Task: estimate the r2SCAN+U result for NaCr3O8 in C2/m (T = 300 K).
Answer: single-grain lattice thermal conductivity κ_l (a axis, 100 nm grain) 1.7 W/m·K, intragrain lattice thermal conductivity along b for a grain size of 100 nm 3.7 W/m·K and single-grain lattice thermal conductivity κ_l (c axis, 100 nm grain) 1.2 W/m·K

Task: estimate the r²SCAN result for BiAlTeO6 in P-31c (T = 300 K).
Answer: single-grain lattice thermal conductivity κ_l (a axis, 100 nm grain) 5.2 W/m·K, intragrain lattice thermal conductivity along b for a grain size of 100 nm 5.2 W/m·K and single-grain lattice thermal conductivity κ_l (c axis, 100 nm grain) 3.5 W/m·K

Q: What does r²SCAN give for double perovskite Gd2ZnTiO6 (T = 600 K)?
A: The single-grain lattice thermal conductivity κ_l (a axis, 100 nm grain) is 1.8 W/m·K, the intragrain lattice thermal conductivity along b for a grain size of 100 nm is 1.7 W/m·K and the single-grain lattice thermal conductivity κ_l (c axis, 100 nm grain) is 1.8 W/m·K.

Q: What does r2SCAN+rVV10 give for Ba3LaInS6 in R-3c (T = 600 K)?
A: The single-grain lattice thermal conductivity κ_l (a axis, 100 nm grain) is 0.76 W/m·K, the intragrain lattice thermal conductivity along b for a grain size of 100 nm is 0.76 W/m·K and the single-grain lattice thermal conductivity κ_l (c axis, 100 nm grain) is 1.1 W/m·K.